At the B3LYP-D4/C-PCM with no outer waters level, [Fe(OH)(H₂O)₅]²⁺(aq) (octahedrally coordinated, sextet spin state) shows a bond length from Fe to hydroxide of 1.824 Å, a shortest bond length from Fe to water of 2.088 Å and a longest bond length from Fe to water of 2.149 Å. According to B3LYP-D4/C-PCM with no outer waters, [Fe(OH)₄]⁻ in aqueous solution (tetrahedral, sextet) has a bond length from Fe to hydroxide of 1.895 Å.